crystal, symmetry, case, method, remark, result, measured
ZnPo, P63mc, +1% biaxial strain in the (0001) plane, r2SCAN0, -, calculated min. direct gap 1.421 eV; strain energy 1.883 meV per atom; ⟨σ∥⟩ (tension positive) 0.939 GPa, -
Sb2Te3, P-3m1, uniaxially strained by +2% along [1-100], GW (G0W0 from r2SCAN), doubtful, calculated min. direct gap 0.553 eV, -
β-BeO, -, (001)-plane biaxial strain: +0.5%, PBE0@PBE, -, calculated min. direct gap 9.752 eV, "unstrained BeO (P63mc): band gap = 10.59 eV (ground-state structure, not zinc-blende)"
NaCsGeF6, P312, -, PBE0, -, calculated min. direct gap 9.065 eV, -
GaSnO3, P-31m, -, DFT-PBEsol, -, calculated min. direct gap 1.482 eV, -
Zr2LaKO6, Amm2, -, DFT-HSE06, -, calculated min. direct gap 5.141 eV, -
Bi2Te3, C2, -, HSE06+D3, -, calculated min. direct gap 0.819 eV; hole effective mass (harmonic mean over directions) 0.381 m_e, "Bi2Te3 (R-3m): smallest direct gap = 0.18 eV, hole mass = 0.21 m_e (300 K)"
TiHfYKO6, F-43m, at 8 GPa, DFT (LDA), -, calculated min. direct gap 2.263 eV, -
AgCsS3, C2/c, -, revM06, -, calculated min. direct gap 4.252 eV, -
Ba2SH2, I4/mmm, -, DFT-HSE06, -, calculated min. direct gap 3.380 eV; median of the optical transition energies 7.165 eV, -
Al2RuTi, F-43m, (111)-plane biaxial strain: +0.75%, WC, -, calculated min. direct gap 0.453 eV, -
Al3Ga3Sb2PAs3, Cm, uniaxially strained by +1.5% along [100], GW (G0W0 from r2SCAN), -, calculated min. direct gap 1.875 eV, -